When orthorhombic GaAlN₂(010) surface (space group No. 33) (9.4 Å thick film) is calculated with DFT-PBEsol, the ionization energy is 5.90 eV.

When Ti2Cr2C3 (space group C2/m) is calculated with mBEEF (remark: doubtful: it includes the strain energy of another functional's geometry), the formation energy is -0.44 eV/atom.

When a film with its surfaces parallel to the (11-20) planes of PdSnSe₂ (thickness ≈ 8 Å, indices referred to the ordered cell) is calculated with hybrid DFT (HSE06), the calculated band gap is 0.00 eV.

We ran DFT-PBEsol on monoclinic Cd₅S₂Se₃(100) surface (space group No. 5) (9.5 Å thick film) and found that its surface energy is 0.69 J/m2.

We ran DFT (r2SCAN) on a neutral Cu interstitial in PtAu2Cu4 (space group I4/mmm) (28-atom cell, from the pure elements) and found that its formation energy is -0.39 eV.

When orthorhombic TaCo₂B₄(001) surface (space group No. 71) (12.4 Å thick film) is calculated with BEEF-vdW, the work function is 5.23 eV.

When an isolated sheet of orthorhombic LaI₃ (space group No. 63) (3L) is calculated with r²SCAN+D4, the ionization energy is 6.23 eV.

We ran DFT (r2SCAN) on a F-on-O substitution (site 2 of 2) in rhombohedral Ca₃RuO₆ (space group No. 148) (substituted fraction x = 1/24) and found that its lattice constant a is 9.336 Å, its lattice constant c is 10.90 Å, its mean distance from the doped site to its nearest neighbour is 2.188 Å and its change in volume per atom is 0.474 %.

We ran hybrid DFT (HSE06) on tetragonal YbNi₄P₂ (space group No. 136) and found that its density of states within about 0.4 eV of the Fermi level is 0.510 states/eV per atom.

We ran DFT (r2SCAN) on monoclinic Co₃GaAl₂In (space group No. 12) and found that its mean distance from Al to its 6 nearest neighbours is 2.500 Å and its mean distance from In to its 6 nearest neighbours is 2.528 Å.

When tetragonal TaNi₇As₂(100) surface (space group No. 139) (3.7 Å thick film) is calculated with DFT (r2SCAN), the surface energy is 1.82 J/m2.

When tetragonal BaAlSiF(101) surface (space group No. 129) (11.5 Å thick film) is calculated with SCAN+rVV10, the electron affinity is 3.85 eV.

When hexagonal Sc₃Pd₂Zn₃(10-10) surface (space group No. 189) (6.0 Å thick film) is calculated with hybrid DFT (HSE06), the calculated band gap is 0.00 eV.

When the (001) surface of BaAg4As2 (space group P42/mnm) (6.4 Å film) is calculated with PET-MAD-S 1.6 (machine-learned potential), the surface energy is 0.74 J/m2.

When hexagonal LaGaAl (space group No. 194) is calculated with DFT (LDA), the density of states within about 0.4 eV of the Fermi level is 0.671 states/eV per atom.

When cubic MnNiSn(110) surface (space group No. 216) (8.2 Å thick film) is calculated with DFT (r2SCAN), the surface energy is 1.30 J/m2.

When the (110) surface of Rh3Pd (space group P4/mmm) (7.6 Å film) is calculated with r²SCAN+SOC, the work function is 5.08 eV.

When monoclinic BaSnCuSe₃(010) surface (space group No. 11) (8.3 Å thick film) is calculated with DFT (r2SCAN), the calculated smallest direct gap is 0.754 eV.

When the (010) surface of B4PAs2Sb (space group Cm) (8.5 Å film) is calculated with DFT (r2SCAN), the electron affinity is 4.74 eV.

When tetragonal Ta₂MnRu₃ (space group No. 123) is calculated with MS-PBEl, the density of states within about 0.4 eV of the Fermi level is 0.505 states/eV per atom, the spin polarisation near the Fermi level is 10.97 % and the largest spin moment on one atom is 3.856 μB.

We ran hybrid DFT (HSE06) on a Zr-on-Sn substitution in rutile SnO₂ (space group No. 136) (substituted fraction x = 1/16) and found that its lattice constant a is 4.762 Å, its lattice constant c is 3.193 Å, its mean distance from the doped site to its 6 nearest neighbours is 2.089 Å and its change in volume per atom is 0.435 %.

We ran DFT (r2SCAN) on neutral antisite Si on the Al sublattice (4-fold site) in orthorhombic Sr₂Pt₄Al₃Si (space group No. 21) (30 atoms per supercell) and found that its density of states within about 0.4 eV of the Fermi level is 0.471 states/eV per atom.

When orthorhombic Mg₂CdS₃(010) surface (space group No. 43) (6.0 Å thick film) is calculated with DFT-PBEsol, the electron affinity is 3.51 eV.

When a Ni-on-Rh substitution in tetragonal Nb₂IrRh (space group No. 123) (x_Ni = 25%) is calculated with PBEsol+DMFT, the largest lasting moment of a d shell in the paramagnet is 0.084 μB and the largest instantaneous moment of a d shell is 1.722 μB.